Calculated properties

BaRuP in P4/nmm, same cell size and shape as SrRuP by SCAN → electronic density of states near the Fermi level (within about 0.2 eV) 0.697 states/eV per atom
MgAgInGa in Cm by MACE-MPA-0 (machine-learned potential) → bulk modulus B 46 GPa
HfCu$_4$Zn in F-43m by MACE-MPA-0 (machine-learned potential) → formation enthalpy -0.1 eV per atom
beta-cobalt aluminide by MS-B86bl → electronic density of states near the Fermi level (within about 0.4 eV) 0.450 states/eV per atom